{"compound": "CH3C(C)O* on Co(0001)", "method": "RPBE//rev-vdW-DF2", "remark": "the same calculation in rev-vdW-DF2 missed its lab check", "formation energy E_f with respect to gaseous CH4, H2O and H2 [eV]": 4.59}
{"compound": "CHC adsorbed on Si-terminated tetragonal WSi2(112)", "method": "optB88-vdW//rev-vdW-DF2", "remark": "the same calculation in rev-vdW-DF2 missed its lab check", "energy of formation from CH4(g) and H2(g) [eV]": 2.43}
{"compound": "COOH on the (111) surface of rhodium precovered with 9.9 CO species per nm²", "system": "1.01 nm² cell", "method": "r2SCAN+rVV10//rev-vdW-DF2", "remark": "the same calculation in rev-vdW-DF2 missed its lab check on clean surfaces; the slab's lower magnetic state isn't used", "formation energy E_f with respect to gaseous H2O, CH4 and H2 [eV]": 1.78, "weakening of adsorption relative to the clean surface (positive if weaker) [eV]": 0.57}
{"compound": "OSiO adsorbed on the Al/Ir-terminated IrAl(110) surface", "method": "rev-vdW-DF2", "remark": "this method missed its lab check", "formation energy E_f with respect to gaseous H2O, SiH4 and H2 [eV]": -2.69}
{"compound": "CHNH on the Si-terminated (111) surface of C54-phase TiSi2", "method": "rev-vdW-DF2", "remark": "this method missed its lab check", "formation energy E_f with respect to gaseous CH4, NH3 and H2 [eV]": 1.01}
{"compound": "low-density amorphous InGaZnO4 (mass density 4.75 g/cm³) containing an O_i defect", "system": "at a site where it rests at charge 0 as a peroxide ion, with O bonded to Zn at 2.01 Å, In at 2.25 Å, and O bonded to Ga at 1.90 Å, In at 2.27 Å, Fermi level at the conduction band minimum, against ½O2", "method": "HSE06", "remark": "a learned potential made the glass; not checked against measurements, and a related check on crystals missed; one site in one model", "E_form, charge state 0 [eV]": 0.68, "E_form, charge state -2 [eV]": -1.30}
{"compound": "NH2NH* on Cu(111)", "method": "RPBE//rev-vdW-DF2", "remark": "the same calculation in rev-vdW-DF2 missed its lab check", "energy of formation from NH3(g) and H2(g) [eV]": 2.31}
{"compound": "BI* on Mo(110)", "method": "optB88-vdW//rev-vdW-DF2", "remark": "the same calculation in rev-vdW-DF2 missed its lab check; some starts fell apart, so it may be short-lived", "formation energy E_f with respect to gaseous BH3, HI and H2 [eV]": -2.53}
{"compound": "HfNCl2 adsorbed on Hf/N-terminated HfN(100)", "method": "RPBE//rev-vdW-DF2", "remark": "the same calculation in rev-vdW-DF2 missed its lab check; the program warned about an electronic state", "formation energy taking Hf(s), HCl(g), NH3(g) and H2(g) as the reference states [eV]": -4.29}
{"compound": "CCO* on Ni(111)", "method": "RPBE//rev-vdW-DF2", "remark": "the same calculation in rev-vdW-DF2 missed its lab check", "formation energy E_f with respect to gaseous CH4, H2O and H2 [eV]": 3.63}
{"compound": "CH2CH2OH on Ir(111) with 11.6 preadsorbed F atoms per nm²", "system": "1.03 nm² cell", "method": "r2SCAN+rVV10//rev-vdW-DF2", "remark": "the same calculation in rev-vdW-DF2 missed its lab check on clean surfaces", "formation energy E_f with respect to gaseous CH4, H2O and H2 [eV]": -0.33, "weakening of adsorption relative to the clean surface (positive if weaker) [eV]": -1.43}
{"compound": "peroxy linkage formed by self-trapped holes (charge state +2) in an amorphous oxide of In and Zn in the atomic ratio 1:5", "system": "on atoms within a few Å of an O site at the top of the valence band, originally bonded to Zn at 1.97 Å, Zn at 1.98 Å, Zn at 2.09 Å, In at 2.10 Å, Fermi level at the conduction band minimum, against the perfect film", "method": "DD-PBE0", "remark": "a learned potential made the glass; not checked against measurements, and a related check on crystals missed; one site in one model", "E_form, charge state +2 [eV]": 3.44}
{"compound": "CHC* on Al-terminated RuAl(100)", "method": "rev-vdW-DF2", "remark": "this method missed its lab check", "energy of formation from CH4(g) and H2(g) [eV]": 3.45}
{"compound": "near-interface V_O, monoclinic HfO2(001) on amorphous SiO2", "system": "6.2 Å into the amorphous SiO2 from interface 1, at a site bonded to 2 Si, Fermi level at the VBM of monoclinic HfO2, against O2 molecules", "method": "HISS", "remark": "one site in one model; includes a wider rearrangement of the stack; not converged with the cell's size; not checked against measurements", "E_form(q = +2) [eV]": -3.42}
{"compound": "interstitial H near the interface of amorphous Al2O3 on amorphous SiO2", "system": "3.5 Å into the amorphous SiO2 from interface 2, bonded to 1 O at charge +1, bonded to 2 Al at charge -1, Fermi level at the VBM of amorphous Al2O3, against H2 molecules", "method": "HISS", "remark": "one site in one model; not checked against measurements", "E_form(q = 0) [eV]": 2.27}
{"compound": "CH3N(CH2)CH2 adsorbed on the Al/Sc-terminated Al3Sc(111) surface", "method": "rev-vdW-DF2", "remark": "this method missed its lab check", "formation energy E_f with respect to gaseous CH4, NH3 and H2 [eV]": 2.34}